{"formula": "am-InGaZnO4 with a surface OH concentration of 6.9 per nm²", "case": "In atom (in C2H7InNO; bonded to O and N, and to 2 O of the surface) of the adsorbed product of the step O-In(NMe2)2* + H2O → O-In(NMe2)(OH)* + HNMe2 (earlier: In(NMe2)3 monomer binds at O-H and loses NMe2 as HNMe2), coverage 0.86 per nm²", "xc": "PBEsol ΔSCF on r2SCAN+rVV10 geometries", "remark": "not checked against measurements; one small patch, and a learned potential made the glass; the surface is metastable, as it has a lower form; the product may have lower forms", "core-level In 3d5/2 binding-energy shift (relative to In bonded to 3 N in gaseous In(NMe2)3) [eV]": -0.32}